{"formula": "Pd5Ga2Ge", "sg": "Pbam", "xc": "r2SCAN", "ρλ figure of merit along the worst transport axis [×10⁻¹⁶ Ω m²]": 18.8}